Calculations on a Cr atom occupying a W site in W–O glass (25 at.% W and 75 at.% O) with HSE06 (remark: this method missed its lab check; a learned potential made the glass; only 3 of 6 sites gave a value) yield a SD of vertical charge transition level from E$_{VBM}$ across defect sites (q: -2 → -3) of 0.67 eV.
Calculations on AlNiCoSc (F-43m) with r2SCAN + spin-orbit coupling yield a magnetocrystalline anisotropy constant of -0.28 MJ/m³ and an anisotropy energy E$_{ani}$ of -0.096 meV per magnetic atom.
Calculations on Zn$_{3}$Sr$_{4}$ (R-3m) with r2SCAN yield a N(E$_{F}$) of 0.62 per eV per atom.
With HSE06, we obtain for MnBaAsO$_{6}$ (P312) a theoretical band gap of 0.44 eV.